Simulation summary

- one H trapped in an O vacancy in amorphous Ga2O3, site average: hybrid DFT (HSE06) (remark: a learned potential made the glass; not checked against measurements) reaction energy per H of filling the vacancy from H2 gas (negative if favourable) (charge 0 when empty and +1 when filled, Fermi level at the conduction band minimum) 0.25 eV, reaction energy per H of filling the vacancy from H2 gas (negative if favourable) (charge +2 when empty and +1 when filled, Fermi level at the conduction band minimum) -1.26 eV